formula  case  functional  strain-induced change in total energy [meV atom⁻¹]  tension-positive uniaxial stress [GPa]
chalcopyrite CuBSe₂  +3% uniaxial strain along [110], other dimensions held  MS-PBEl  6.729  4.748